Calculated properties

Formula & Space group & Case & Theory & Remark & Result \\
\hline
F solute atom in the Σ9 (114)/[1-10] symmetric tilt GB of face-centred cubic Cu & - & one solute per 1.08 nm² of boundary area & GGA-PBEsol & only its sign in r2SCAN was checked against measurements & Rice-Wang change in the work of separation per solute atom (negative if embrittling) (solute at its most stable site on either fracture surface) -2.30 eV \\
vacancy on the Si site near the interface of SiO2 on the polar faces of 4H-polytype SiC, model 4 & - & in 4H-SiC, 6.4 Å from C-face SiO2/4H-SiC(000-1) interface 2, site coordinated by 4 C & HSE & one site in one model; the defect moves or rebonds away from this site; this method missed its lab check & transition level above valence band of 4H-SiC (+2/+1) 1.24 eV; transition level below conduction band of 4H-SiC (+2/+1) 1.89 eV; transition level above valence band of amorphous SiO2 (+2/+1) 3.78 eV; transition level below conduction band of amorphous SiO2 (+2/+1) 3.69 eV \\
amorphous indium gallium oxide with an atomic In:Ga ratio of 2:1 & - & O atom (bonded to 3 In; to 3 In and 1 Ga without the defect; 3.16 Å from the defect) at an O vacancy holding one H (charge -1; as H on metal; the missing O was bonded to 1 In and 2 Ga; nearest metals Ga at 1.7 Å, Ga at 1.9 Å, In at 1.9 Å, In at 3.2 Å and In at 3.3 Å) & r²SCAN & not checked against measurements; a learned potential made the glass; it may ionize in a larger cell; metals trap two of the electrons, and in HSE06 such forms are almost never as stable as charge +1; without the cell's charged background, about 0.2 eV higher per unit of positive charge; with the core hole its sign may differ & initial-state O 1s binding-energy shift (relative to its element's mean in the defect-free film) 0.06 eV; initial-state O 1s binding-energy shift (relative to the same atom without the defect) -0.20 eV \\
dimerized Si0.5Ge0.5(100) with OH at the Si end and H at the Ge end of each dimer, on alternating sides of the row & - & etch step (*Ge)2(*GeH)Si(OH) + H2O(g) → (*Ge)(*GeH)Si(OH)2 + *GeH (H2O breaking the Si-Ge back bond), Si site with initial bond lengths Si-O 1.66 Å and Si-Ge 2.38, 2.39, 2.46 Å, breaking the 2.39 Å bond, 1.22 nm² cell & RPBE//r2SCAN+rVV10 & r2SCAN+rVV10 missed its lab check on barriers; one random arrangement of the alloy & activation barrier (from the adsorbed state) 1.53 eV; transition-state energy (relative to the separated reactants) 1.33 eV; reverse barrier 1.24 eV \\
the reaction Ir(C2H4)2(Cp)* → Ir(C2H4)2* + (Cp)* on Ir(111) precovered with 1.2 (Cp) per nm² & - & 1.61 nm² cell & optB88-vdW//rev-vdW-DF2 & the same calculation in rev-vdW-DF2 missed its lab check on clean surfaces' barriers; the clean surface's value is doubtful; DFT didn't follow the whole path; it binds differently on the clean surface & energy of the transition state less that on the clean surface, both relative to the gas 0.55 eV \\
cubic ordered Ga0.875Al0.125As & F-43m, #216 & B_{i}, ordered alloy & DD-RSH-CAM & - & distance from the B atom to its nearest neighbour, Ga (charge +1) 1.96 Å; distance from the B atom to its nearest neighbour, As (charge 0) 1.89 Å; distance from the B atom to its nearest neighbour, As (charge -1) 1.94 Å \\
ZrCp(NMe2)3 adsorbed on Ge(100)-(2×1), with one H on each dimer atom & - & coverage 0.78 per nm², intact & ωB97M-V//r2SCAN+rVV10 & not checked against measurements; at best metastable, as a reacted form is lower in r2SCAN+rVV10 & adsorption energy (negative if bound) -0.83 eV \\
CdF2(111) surface & - & ligand transfer F* + TiCl4 → Cl* + TiFCl3, which hands Cl to a top Cd atom (originally bonded to 7 F), 1.50 nm² surface cell & ωB97M-V//r2SCAN+rVV10 & r2SCAN+rVV10 missed its lab check on barriers; a higher saddle may lie on the way; a more strongly bound state lies off this path & overall barrier (largest rise from any state to a later one, desorption included) 1.12 eV \\
bilayer of HfSSe (S-Hf-Se from the bottom) midway between AbC AbC and AbC BcA stacking & - & registry given bottom first, anions in caps & LDA & not checked against measurements & energy relative to AbC AbC stacking 33.36 meV per unit cell; interlayer spacing between the facing atomic planes 3.023 Å; electrostatic potential step (vacuum above minus below) -108.3 mV \\
c-Ge (Fd-3m) containing 1.4×10²¹ O atoms per cm³ on lattice sites (3.12 at.%) & - & periodic array of neutral dopants, at the undoped r2SCAN lattice, site symmetry mm2, no spin-orbit coupling, conduction band edge taken at L & r²SCAN & not checked against measurements; the host is distorted throughout the cell; another form is close in energy, and other methods may prefer it; its carriers are neither clearly free nor bound; the valence band edge is ill-defined & shift on doping of the fourth-lowest level into which the valence band edge splits 0.504 eV; spectral weight of the fourth-lowest level into which the valence band edge splits 8 %; shift on doping of the fifth-lowest level into which the valence band edge splits 0.653 eV; spectral weight of the fifth-lowest level into which the valence band edge splits 20 % \\
C diffusion along the coincidence interface of Ir(111) with two sheets of graphene & - & 13:16 coincidence cell, 13.9° rotation, graphene strained -0.5% and -0.5% & r2SCAN+rVV10 & the same calculation in r2SCAN missed its lab check; an idealized interface & migration barrier of the interstitial C (along [-101]) 0.93 eV; migration barrier of the interstitial C (along [1-21]) 0.93 eV \\
amorphous indium zinc oxide with an atomic In:Zn ratio of 1:3 & - & O atom (of a hydroxyl; neighbours Zn at 2.07 Å (which has 5 O), Zn at 2.17 Å (4 O), In at 2.21 Å (5 O); H at 0.982 Å; 0.98 Å from the defect) at interstitial H (charge -1; as a hydroxyl; nearest metals In at 2.4 Å, In at 2.5 Å, Zn at 2.6 Å, Zn at 2.8 Å and In at 3.0 Å) & r²SCAN & such values missed their lab check; a learned potential made the glass; it may ionize in a larger cell; metals trap two of the electrons, and in HSE06 such forms are almost never as stable as charge +1 & quadrupole coupling C_Q of ¹⁷O -5.97 MHz; field-gradient asymmetry η 0.60 \\
isolated slab with 6 metal-atom layers built from bulk P42/nmc Hf0.5Zr0.5O2 in the (101) orientation & - & indexed on a 3.6 × 3.6 × 5.2 Å cell, Hf and Zr in alternate planes, with 2 H2O taken up on each face, doped with 2 La for Hf and 1 O vacancy per 45 Å² cell, dopants in the outermost cation layer at the face with the higher vacuum level before doping & LDA on r2SCAN+rVV10 geometries & the same calculation in r2SCAN+rVV10 missed its lab check; includes a lasting rearrangement of the host; the doped film is only metastable with the dopants in the middle & segregation energy from the film's middle (negative if favorable) -0.654 eV per La \\
fluorinated α-Al2O3(0001) with 10.2 F/nm² & - & reaction Al* + PEt3(g) → Al(PEt3)* at a top Al atom (originally bonded to 3 F and 3 O), restructured surface, 1.37 nm² supercell & HSE06-D3(BJ)//r2SCAN+rVV10 & not checked against measurements; the surface has many rebuilt forms, and lower ones may exist & reaction energy of the ligand's uptake -2.44 eV \\
monoclinic hafnium oxide & P21/c, #14 & nearest-neighbor La_{Hf}–W_{Hf} pair, charge -2, spin 3/2, about C1 symmetry, nucleus: Hf with 7 O at 2.06 to 2.19 Å, 3.2 Å from the atom with the most spin & r2SCAN on HSE06 geometries & - & net spin on the atom (in its Voronoi cell) 0.008 electrons \\
adsorbed SiH3 on the silicon-terminated (10-12) surface of NbSi2 already bearing 3.9 N(CH3)2 per square nanometer & - & surface cell area 1.53 nm² & RPBE//rev-vdW-DF2 & the same calculation in rev-vdW-DF2 missed its lab check on clean surfaces & formation energy (against SiH4(g) and H2(g)) 0.44 eV; change in adsorption energy from the clean surface (positive if weaker) 0.84 eV \\